With PET-OMat-S (machine-learned potential), we obtain for tetragonal Nb2FeNiSn2 (I-42d) an elastic constant C44 of 59.65 GPa, a Poisson's ratio (Hill average) of 0.288, a longitudinal speed of sound in a polycrystal of 5.422 km/s, a transverse speed of sound in a polycrystal of 2.960 km/s and an elastic Debye temperature of 375.5 K. Calculations on orthorhombic CuPSe (Pmn2_1) with r²SCAN yield a lattice constant a of 3.598 Å, a lattice constant b of 5.036 Å, a lattice constant c of 5.858 Å, a density of 5.429 g/cm³ and a mean distance to the nearest neighbour of 2.256 Å. Calculations on cubic CrAu3 (Pm-3m) with r²SCAN yield a magnetic moment of 1.2 μB/atom. With PBEsol+U, we obtain for cubic SmRh3C (Pm-3m) a magnetic moment of 1.0 μB/atom.